Calculated properties

## monoclinic magnesium lead tin sulfide MgPb2SnS4 (C2/m)
MACE-MPA-0 (machine-learned potential) results
Voigt–Reuss–Hill shear modulus: 23.82 GPa
VRH Young's modulus: 61.29 GPa
largest normal-mode wavenumber at the simulation cell's Brillouin-zone center: 244.4 cm⁻¹
Poisson's ratio (Voigt–Reuss–Hill average): 0.286
longitudinal sound velocity vl (polycrystalline): 3.688 km/s
transverse elastic wave velocity in the polycrystal: 2.018 km/s